Calculated properties

## Ag2SnSbS4 in Pmn21
r2SCAN+rVV10 results
lightness (L*): 72
CIE a*: -2
b* value: 1
CIELAB chroma C*: 3